Simulation summary

## Pb2SnCd3Na3K3S12 [C2]
HSE06 results
remark: doubtful: it includes the strain energy of another functional's geometry
energy of mixing from KNaCdSnS4 and KNaCdPbS4 in the I-4 structure: 0.212 meV/atom